NaFe2F6 (space group P2); r2SCAN+U; volume 12 Å³/atom
Na2SiN2 (space group P42/mcm); HSE; volume 13 Å³/atom